Calculated properties

Cu2ScN2I (I-4m2, no. 119), (100) face, film thickness 6.1 Å | PBE | surface formation energy: 0.6 J m⁻²
rocksalt lead(II) selenide, (110) face, film thickness 13.2 Å | PET-MAD-S 1.6 (machine-learned potential) | surface formation energy: 0.3 J m⁻²
fcc copper, (111) face, film thickness 8.4 Å | PBE+D3 (remark: doubtful: it includes the strain energy of another functional's geometry) | surface formation energy: 2.1 J m⁻²; vs expt.: Cu (Fm-3m): mean surface energy 1.67 J/m²
hcp titanium, (0001) face, film thickness 9.2 Å | PBE (remark: doubtful: it includes the strain energy of another functional's geometry) | surface formation energy: 2.0 J m⁻²; vs expt.: Ti (P63/mmc): mean surface energy 1.7 J/m²
MnFe (P4/mmm, no. 123), (110) face, film thickness 8.6 Å | MEAM (force field) | surface formation energy: 1.9 J m⁻²
D019 Ti3Sn (P63/mmc), (0001) surface, 4.7 Å film | PET-MAD-S 1.6 (machine-learned potential) | surface formation energy: 1.7 J m⁻²
SrZnNF (P4/nmm), (100) surface, 7.3 Å film | r²SCAN (remark: doubtful: it includes the strain energy of another functional's geometry) | surface formation energy: 0.7 J m⁻²
MgGeN2 (R3m), (11-20) surface, 4.8 Å film | r²SCAN+D3(BJ) (remark: doubtful: it includes the strain energy of another functional's geometry) | surface formation energy: 1.7 J m⁻²
MgIn2Sb (Cm), (010) surface, 6.2 Å film | SevenNet-0 (machine-learned potential) | surface formation energy: 0.3 J m⁻²
HfZrO4 (P21/m), (010) surface, 7.1 Å film | SevenNet-l3i5+D3(BJ) (machine-learned potential) | surface formation energy: 1.3 J m⁻²
CaCd2C3N6 (C2/m), (010) surface, 10.7 Å film | PBEsol | surface formation energy: 0.5 J m⁻²
Co3Fe (Pm-3m, no. 221), (111) face, film thickness 6.0 Å | PBEsol | surface formation energy: 2.5 J m⁻²
Cu2NiSn (Cmcm, no. 63), (001) face, film thickness 8.7 Å | r²SCAN (remark: doubtful: it includes the strain energy of another functional's geometry) | surface formation energy: 1.2 J m⁻²
lithium bismuthide (P63/mmc, no. 194), (0001) face, film thickness 12.8 Å | r²SCAN+D3(BJ) (remark: doubtful: it includes the strain energy of another functional's geometry) | surface formation energy: 0.5 J m⁻²
AgAl3 (C2/m, no. 12), (001) face, film thickness 9.6 Å | PET-OMAD-S (machine-learned potential) | surface formation energy: 1.0 J m⁻²
ordered Cd0.6Hg0.4S0.8Se0.2 (R3m, no. 160), (11-20) face, film thickness 8.5 Å | PBEsol+D3 (remark: doubtful: it includes the strain energy of another functional's geometry) | surface formation energy: 0.5 J m⁻²
AuCd-type MoPt, (100) face, film thickness 4.5 Å | PBE | surface formation energy: 2.2 J m⁻²
Ba2MnO3 (C2/c, no. 15), (001) face, film thickness 6.3 Å | PBE (remark: not the ground state) | surface formation energy: 0.6 J m⁻²
ZrPtSi2 (Pmc21), (010) surface, 13.9 Å film | PBEsol | surface formation energy: 2.5 J m⁻²
Ga4AlAs5 (I-4), (100) surface, 18.0 Å film | PBE+D4 (remark: doubtful: it includes the strain energy of another functional's geometry) | surface formation energy: 1.2 J m⁻²
Sc2InN3 (P-3m1, no. 164), (10-10) face, film thickness 11.1 Å | PBEsol | surface formation energy: 2.9 J m⁻²
vanadium disilicide (Fddd, no. 70), (001) face, film thickness 10.4 Å | LDA | surface formation energy: 2.4 J m⁻²
Ga2S2Se (Imm2, no. 44), (100) face, film thickness 5.6 Å | PBE | surface formation energy: 0.4 J m⁻²
ordered Cd0.5Zn0.5Te (P3m1, no. 156), (11-20) face, film thickness 8.8 Å | PBEsol | surface formation energy: 0.2 J m⁻²